DFT results

Crystal	Symmetry	Case	Theory	Remark	Result	observed
orthorhombic Cl2H5N	Imm2	strained +1.8% in shear between [010] and [001]	DD-RSH-CAM	-	calculated minimum direct energy gap 9.167 eV	-
InSH	Pm	+2% uniaxial strain along [001]	LDA	-	calculated minimum direct energy gap 1.366 eV	-
trigonal Ag3C6HgKN6	P312	-	HSE06	-	calculated minimum direct energy gap 3.849 eV	-
monoclinic C4H10F4GeS2	P21/c	under 6 GPa	HISS	-	calculated minimum direct energy gap 6.613 eV	-
monoclinic Bi2InO6Y	Pc	-	HSE06	-	calculated minimum direct energy gap 4.362 eV	-
rhombohedral ScSe2Tl	R-3m	-	r2SCAN	-	calculated minimum direct energy gap 1.427 eV	-
monoclinic Be2Cl3I	Cm	-	rev-vdW-DF2	-	calculated minimum direct energy gap 5.234 eV	-
Sc2PSbO8	Cmmm	-	HSE06	-	calculated minimum direct energy gap 2.883 eV	-
orthorhombic Cu2Se2TeTi	Imm2	(001)-plane biaxial strain: +3%	HSE06	-	calculated minimum direct energy gap 1.439 eV; elastic strain energy 6.614 meV/atom; average in-plane stress (σ_xx + σ_yy)/2 (tensile > 0) 1.683 GPa	-
quartz-type GeO2	-	-	GLLB-SC	-	calculated minimum direct energy gap 6.607 eV	band gap = 6.6 eV (hexagonal, quartz type)
rhombohedral perovskite AlLaO3	-	strained +4.5% in shear between [0001] and [11-20]	TASK	-	calculated minimum direct energy gap 4.842 eV	unstrained AlLaO3 (perovskite, R-3c): band gap = 5.6 eV
triclinic HPSe5Zn2	P-1	-	PBEsol+D3	-	calculated minimum direct energy gap 1.784 eV	-
rhombohedral BaCdClP	R3m	-	r2SCAN	-	calculated minimum direct energy gap 1.633 eV	-
triclinic C5H7N11O6	P-1	under 3 GPa	DD-r2SCANH	-	calculated minimum direct energy gap 4.169 eV	-
trigonal O6Se2Zr	P-3m1	(0001)-plane biaxial strain: -1.5%	HSE06+D3	doubtful: it relaxed to a cell whose proportions differ from the given one's by over 8%	calculated minimum direct energy gap 5.623 eV; harmonic mean of the directional hole effective masses 8.236 m₀; elastic strain energy 4.306 meV/atom; average in-plane stress (σ_xx + σ_yy)/2 (tensile > 0) -2.624 GPa	-
trigonal Cd7HgS6Se2	P3m1	-	HSEsol	-	calculated minimum direct energy gap 1.053 eV	-
rhombohedral ScSe3Si	R-3	+4.5% biaxial strain parallel to (0001), zero out-of-plane strain	r2SCANh	-	calculated minimum direct energy gap 2.270 eV	-
rhombohedral AlInS3	R3m	-	LDA	-	calculated minimum direct energy gap 1.565 eV	-
MgCu2F12	P-4m2	-	r2SCAN+rVV10	-	calculated minimum direct energy gap 0.489 eV	-
Cd5Hg2Te7	R3m	-1.5% biaxial strain in the (0001) plane	PBEsol	doubtful: the gap is so narrow that the bands may be crossed or inverted	calculated minimum direct energy gap 0.066 eV	-
Zn5In2O8	I-4m2	-	HSE06	-	calculated minimum direct energy gap 1.768 eV	Zn5In2O8 (R-3m): optical gap = 3.12 eV (film, optical absorption)
cubic Ca2FN	Fd-3m	-	HSE06	-	calculated minimum direct energy gap 2.963 eV	-
body-centered cubic Ar	-	-	evGW0@r2SCAN	-	calculated minimum direct energy gap 14.21 eV	Ar (solid, Fm-3m): band gap = 14.16 eV
trigonal GaIn7S3Se5	P3m1	under 3 GPa	rVV10	-	calculated minimum direct energy gap 0.191 eV	-
monoclinic C2H4N2Te2	P21/c	-	PBEsol+D3(BJ)	-	calculated minimum direct energy gap 1.012 eV	-
orthorhombic HNaS	Pmc21	-	DD-r2SCANH	-	calculated minimum direct energy gap 6.026 eV	-
TiSHI	R3m	-	LDA	-	calculated minimum direct energy gap 1.247 eV	-
Zr3Br2Cl4	P3m1	-	HSEsol	-	calculated minimum direct energy gap 1.950 eV	-
rhombohedral Cd2Hg3S5	R3m	-1.2% strain applied along the [1-100] axis	r2SCAN	-	calculated minimum direct energy gap 0.287 eV	-
trigonal SSe2Zn3	P3m1	-	HSE06	-	calculated minimum direct energy gap 2.555 eV; harmonic mean of the directional hole effective masses 0.408 m₀	-
monoclinic Nb2S10Sn3	C2/m	strained +3% in shear between [010] and [100]	r2SCAN+rVV10+SOC	-	calculated minimum direct energy gap 0.544 eV	-
orthorhombic C4FeO4	Ibam	-	HSE06	-	calculated minimum direct energy gap 3.242 eV	-